DFT results

## KLi3Mn4F12 (Im-3, #204)
r²SCAN+U shifted to the HSE06 gap results
onset of direct absorption at 10 per μm: 6.99 eV
direct absorption at 589 nm: 0.00 per μm
efficiency of an ideal solar cell 0.5 μm thick by direct absorption: 0.0 %